DFT results

## Ti substituting for Si close to the interface of SiO2 with the polar 4H-SiC surfaces, within the 4H-SiC layer, 1.3 Å from its C-polar (000-1) face adjoining SiO2 at interface 2, site bonded to 4 C
HISS results
remark: one site in one model; a metastable level in HSE06
defect level (0/-1) above E_V of 4H-SiC: 3.13 eV